Calculated properties

rVV10 run on Sn4Se3STe4 in Cm finished: formation energy per atom = -0.24 eV/atom
PBEsol run on rhombohedral Mg4Hf3ZrCu3AgIn4 in R3m finished: ΔH_mix relative to Mg4Hf4Cu3AgIn4 (P-43m) and Mg4Zr4Cu3AgIn4 (P-43m) = -1.21 meV atom⁻¹
v2-sregTM run on tetragonal ScTiP in P4/nmm, (1 0 1) facet, 13.1 Å film finished: electronic DOS in a window of about ±0.2 eV centered on the Fermi energy = 1.072 states/eV per atom
PBEsol run on rhombohedral Pt2Ni3 in R-3m, Co at the Pt position (CoPt), 1 in 14 finished: electronic DOS in a window of about ±0.4 eV centered on the Fermi energy = 1.421 states/eV per atom, spin polarization near the Fermi level = -57.29 %, net μ_spin per cell = 20.09 μB, maximum local spin moment = 1.821 μB
TM run on rhombohedral silver aluminum diselenide in R-3m, (11-20) facet, 3.7 Å film finished: ionization potential (IP) = 5.91 eV
HSEsol run on Al2Mo3W2 in R-3m finished: computed band gap Eg = 0.00 eV
BEEF-vdW run on tetragonal TaMo3 in P4/mmm, neutral Mo vacancy defect (VMo) (site 3 of 4), 32-atom cell, Mo-rich (remark: doubtful: it includes the strain energy of another functional's geometry) finished: defect formation energy = 3.81 eV
r2SCAN run on Zn2STe in Cm, neutral S vacancy (site 1 of 3), 36-atom cell, from the pure elements finished: defect formation energy = 3.88 eV
PBEsol run on tetragonal Fe4Pt3Pd in P4/mmm, neutral Pd vacancy defect (VPd), 32-atom cell, from the pure elements finished: defect formation energy = 2.28 eV
vdW-DF3-opt1 run on rhombohedral Al4Hf2ZrC6 in R3m finished: electronic DOS in a window of about ±0.4 eV centered on the Fermi energy = 0.134 states/eV per atom
LDA run on VRh8, (100) film, about 8 Å thick ({110} on the underlying cubic axes) finished: electronic DOS in a window of about ±0.2 eV centered on the Fermi energy = 1.217 states/eV per atom
PET-OMat-S (machine-learned potential) run on rhombohedral Ga2Al2NP3 in R3m, neutral P vacancy defect (VP) (next to 1 Al and 3 Ga), 32-atom cell, from the pure elements finished: defect formation energy = 2.75 eV
HSE06 run on hexagonal KScO2 in P6_3/mmc, (11-20) facet, 6.4 Å film finished: surface energy per unit area = 0.91 J/m²
PBEsol run on Sc8Ir2CuAu3In2 in Pm finished: formation energy per atom = -0.72 eV/atom
PBEsol run on monoclinic MnTiVS4 in Cm, (0 1 0) facet, 8.1 Å film (remark: doubtful) finished: computed band gap Eg = 0.00 eV
HSE06 run on NaCNS in Pnma, (110) surface, 9.6 Å film finished: E_vac − E_CBM = 1.72 eV
HSE06 run on antiperovskite Cr3PtN (remark: not the ground state; doubtful) finished: electronic DOS in a window of about ±0.4 eV centered on the Fermi energy = 0.591 states/eV per atom
HSE06 run on tetragonal MgCdZn6S8 in P-42m, Hg at the Zn position (HgZn) (site 1 of 3), 1 in 12 finished: computed widest gap in the density of states around EF = 2.904 eV, computed HOMO-LUMO gap = 2.904 eV
r2SCAN run on tetragonal MgV2Ir3 in P4/mmm finished: formation energy per atom = -0.53 eV/atom
r2SCAN run on triclinic CsVSSe2 in P-1 finished: formation energy per atom = -1.13 eV/atom
r2SCAN+SOC run on rhombohedral CaAuAl4Ge2 in R-3m, neutral Ge antisite on the Au site (GeAu), 32-atom cell, from the pure elements finished: defect formation energy = 2.02 eV
HSE06 run on BaPdSn in P213, neutral H interstitial, 24-atom cell, from the pure elements (remark: doubtful: it includes the strain energy of another functional's geometry) finished: defect formation energy = -0.02 eV
r2SCAN run on tetragonal YPt3P in I4mm, (1 0 0) facet, 4.0 Å film finished: electronic DOS in a window of about ±0.2 eV centered on the Fermi energy = 0.416 states/eV per atom
LDA run on BaPd4B in Pnma, Au substituting for Pd (11-fold site), 1 in 16 (remark: doubtful: it includes the strain energy of another functional's geometry) finished: substitutional energy = 0.09 eV